r²SCAN+rVV10 run on InMg₄PSe₄ (No. 26) finished: mass per unit volume = 3.58 g/cm3, decomposition energy (negative if stable) = 22 meV/atom, cohesive energy (E_coh) = 3.65 eV per atom
r²SCAN run on CoMnNaRbSe₃ (No. 19) finished: mass per unit volume = 4.17 g/cm3, decomposition energy (negative if stable) = 36 meV/atom, cohesive energy (E_coh) = 3.44 eV per atom
r²SCAN+rVV10 run on BaCuCl4 (Cmc21) finished: mass per unit volume = 3.95 g/cm3, decomposition energy (negative if stable) = 35 meV/atom, cohesive energy (E_coh) = 3.80 eV per atom
r²SCAN run on InN₅Zr₃ (No. 8) finished: mass per unit volume = 6.27 g/cm3, decomposition energy (negative if stable) = 80 meV/atom, cohesive energy (E_coh) = 6.17 eV per atom
r²SCAN run on CaCo₈FeSi₄ (No. 140) finished: mass per unit volume = 6.55 g/cm3, cohesive energy (E_coh) = 4.82 eV per atom, density of states at the Fermi level = 0.326 per eV per atom
r²SCAN run on BaN₄Ti₂Zn (No. 129) finished: mass per unit volume = 5.26 g/cm3, decomposition energy (negative if stable) = 30 meV/atom, cohesive energy (E_coh) = 5.27 eV per atom
r²SCAN run on NiPdSi (No. 129) finished: mass per unit volume = 8.51 g/cm3, decomposition energy (negative if stable) = -42 meV/atom, cohesive energy (E_coh) = 5.12 eV per atom, density of states at the Fermi level = 0.13 per eV per atom
r²SCAN run on NaSrRuTcO6 (R3) finished: mass per unit volume = 5.80 g/cm3, decomposition energy (negative if stable) = 11 meV/atom, cohesive energy (E_coh) = 5.17 eV per atom
r²SCAN run on BeMoN₄WZn (No. 160) finished: mass per unit volume = 8.81 g/cm3, decomposition energy (negative if stable) = 29 meV/atom, cohesive energy (E_coh) = 5.42 eV per atom
r²SCAN run on O₅WZn₂ (No. 2) finished: mass per unit volume = 6.74 g/cm3, decomposition energy (negative if stable) = 29 meV/atom, cohesive energy (E_coh) = 5.13 eV per atom
r²SCAN+rVV10 run on AlCrN₄Zn₃ (No. 14) finished: mass per unit volume = 5.75 g/cm3, decomposition energy (negative if stable) = 83 meV/atom, cohesive energy (E_coh) = 4.07 eV per atom
r²SCAN run on BaCrNb₄O₈ (No. 83) finished: mass per unit volume = 6.55 g/cm3, decomposition energy (negative if stable) = 33 meV/atom, cohesive energy (E_coh) = 6.50 eV per atom, density of states at the Fermi level = 0.10 per eV per atom
r²SCAN run on AgInS₄Zn₂ (No. 121) finished: mass per unit volume = 4.56 g/cm3, decomposition energy (negative if stable) = 18 meV/atom, cohesive energy (E_coh) = 3.26 eV per atom
r²SCAN run on Y2Si5 (Cmcm), no spin finished: mass per unit volume = 3.67 g/cm3, cohesive energy (E_coh) = 4.85 eV per atom, density of states at the Fermi level = 0.308 per eV per atom
r²SCAN+rVV10 run on CuNiS₄Y (No. 8) finished: mass per unit volume = 4.27 g/cm3, decomposition energy (negative if stable) = 123 meV/atom, cohesive energy (E_coh) = 4.68 eV per atom, density of states at the Fermi level = 0.27 per eV per atom
r²SCAN+rVV10 run on Hg2OS (P1) finished: mass per unit volume = 8.86 g/cm3, decomposition energy (negative if stable) = 16 meV/atom, cohesive energy (E_coh) = 2.40 eV per atom, density of states at the Fermi level = 0.02 per eV per atom
r²SCAN+U run on Mg3Ti4O8 (Immm) finished: mass per unit volume = 4.24 g/cm3, decomposition energy (negative if stable) = 95 meV/atom, density of states at the Fermi level = 0.08 per eV per atom
r²SCAN+rVV10 run on CrGe₂P₆ (No. 2), no spin finished: mass per unit volume = 4.31 g/cm3, cohesive energy (E_coh) = 3.79 eV per atom
r²SCAN run on CuRh₅Y₆ (No. 65) finished: mass per unit volume = 7.66 g/cm3, decomposition energy (negative if stable) = 13 meV/atom, cohesive energy (E_coh) = 5.41 eV per atom, density of states at the Fermi level = 0.59 per eV per atom
r²SCAN run on Fe₇Nb₃Zr₂ (No. 164) finished: mass per unit volume = 7.94 g/cm3, cohesive energy (E_coh) = 5.31 eV per atom, density of states at the Fermi level = 0.654 per eV per atom
r²SCAN run on Al₆Ni (No. 139), no spin finished: mass per unit volume = 3.38 g/cm3, cohesive energy (E_coh) = 3.94 eV per atom, density of states at the Fermi level = 0.30 per eV per atom
r²SCAN+rVV10 run on scandium(III) sulfide (No. 70) finished: mass per unit volume = 2.94 g/cm3, cohesive energy (E_coh) = 5.75 eV per atom [observed: density 2.91 g/cm³, cohesive energy 5.71 eV per atom (heats of formation)]
r²SCAN+rVV10 run on HfLaO₅Sb (No. 123) finished: mass per unit volume = 6.28 g/cm3, decomposition energy (negative if stable) = 109 meV/atom, cohesive energy (E_coh) = 6.53 eV per atom
r²SCAN+U+rVV10 run on Cl₄Fe₂O (No. 36) finished: mass per unit volume = 2.95 g/cm3, decomposition energy (negative if stable) = 83 meV/atom